Computed values

Within hybrid DFT (HSE06), Nb8Mo7SbO32 [Fmm2] is found to have a calculated E_g of 1.4 eV.
Ba2Ge2Te5 [Pna21] was studied in hybrid DFT (HSE06), where its calculated E_g equals 1.4 eV.
the potassium magnesium arsenide KMgAs [P4/nmm] was studied in G0W0 with spin-orbit coupling, where its calculated E_g equals 2.3 eV.
Within r2SCANh, Mg18Zn18TeSe17S18 [P3m1] is found to have a calculated E_g of 3.0 eV.
the lead telluride Pb2Te3 [C2/c] was studied in hybrid DFT (HSE06), where its calculated E_g equals 0.8 eV.
Li2PdP2O7 [Imma] was studied in hybrid DFT (HSE06), where its calculated E_g equals 2.9 eV.
Within DD-r2SCANH with spin-orbit coupling, In8Te12S3 [C2/c] is found to have a calculated E_g of 1.6 eV.
the zirconium tin oxide Zr2SnO2 [I4/mmm] was studied in hybrid DFT (HSE06), where its calculated E_g equals 0.0 eV.
Within DD-r2SCANH with spin-orbit coupling, inverse spinel Zn2SnO4 [Imma] is found to have a calculated E_g of 3.9 eV.
Li2CaGeO4 [I-42m] was studied in hybrid DFT (HSE06), where its calculated E_g equals 6.2 eV.
the calcium tin phosphide CaSn2P2 [P63/mmc] was studied in hybrid DFT (HSE06), where its calculated E_g equals 0.8 eV.
Within r2SCAN+rVV10, Sc9Sb5O5 [P4/n] is found to have a calculated E_g of 0.0 eV.